Computed values

compound, space group, case, method, result
SnGeO4, Cmmm, +3.6% shear strain between [001] and [010], PBE, energy relative to the unstrained structure 3.157 meV/atom; stress in shear 2.485 GPa
Al2YLaO6, I-42m, -0.8% biaxial strain in the (001) plane, PBEsol, energy relative to the unstrained structure 1.654 meV/atom; average in-plane stress (tensile positive) -2.938 GPa